formula; symmetry; system; functional; result
α-barium pentafluoroaluminate; -; gap: HSE06, wavelength: 589, thickness: 500; an independent-particle absorption spectrum (r2SCAN, shifted to HSE06's gap); Abbe number Vd 114.2
NaLi2AlF6; R3; -; DD-r2SCANH; DD-r2SCANH minimum direct gap minus fundamental gap 0.03 eV
MgVO4H2; P21/c; -; HSE06; theoretical direct band gap 2.84 eV
YRh2Si2; I4/mmm; -; derived from the RPA on formation and cohesion (on PBEsol's orbitals); heat released on formation per unit weight in the random phase approximation 1.527 kJ/g
Y2Mg3Sb4; P-3m1; -; HSE06; theoretical electronic band gap 0.57 eV
Th2Ta2Fe15; R-3m; -; r2SCAN; average volume per atom 14.7 Å³ per atom
K2AgCuF6; P21/c; -; r2SCAN; net magnetic moment μ 0.00 Bohr magnetons per atom
RbK2Au7; Cmmm; -; r2SCAN; "mass density 9.47 g/cc; energy relative to competing phases 11 meV atom⁻¹; crystal binding energy relative to isolated atoms 2.95 eV atom⁻¹; total density of states (TDOS) at EF 0.20 per eV per atom"
Rb2MnF5; P4/mmm; -; r2SCAN+rVV10; formation energy per atom -3.05 eV atom⁻¹
gamma-manganese tetraphosphide; -; -; r2SCAN; net magnetic moment μ 0.00 Bohr magnetons per atom
MnCr2O6; P42/mnm; -; r2SCAN+rVV10; formation energy per atom -2.17 eV atom⁻¹
RaPb4WO8; P-4n2; -; r2SCAN; net magnetic moment μ 0.00 Bohr magnetons per atom
Cd2VO3(PO4); P21; -; r2SCAN+U; average volume per atom 13.8 Å³ per atom
Ca2RhNbO6; P21/c; -; r2SCAN; formation energy per atom -2.65 eV atom⁻¹
CaTi4O9; I-4; -; r2SCAN; net magnetic moment μ 0.00 Bohr magnetons per atom
BYF; C2/m; -; DD-r2SCANH with spin-orbit coupling; DD-r2SCANH minimum direct gap minus fundamental gap 0.06 eV